Computed values

Ta6Ga2Ge9As [C2] / DFT (r2SCAN) / energy relative to competing phases 48 meV/atom / atomisation energy per atom 5.30 eV per atom / electronic density of states at the Fermi level N(E$_F$) 0.34 per eV per atom